Zr substituting for Rh at the Σ5 (310)[001] symmetric tilt grain boundary in CsCl-type RhAl, one solute atom per 0.84 nm² | RPBE (remark: not checked against measurements) | segregation energy from a substitutional site in bulk RhAl (negative if bound) (most stable site) -2.36 eV